First-principles data

Formula  Space group  System  Theory  Closest H-Ru contact [angstrom]
Ru  P6_3/mmc  Ti-H pair (Ti on Ru's site and interstitial H), 96-site supercell, pair separation 3.29 Å, 3 common host neighbors, H coordinated by 6 Ru  DFT (r2SCAN)  1.92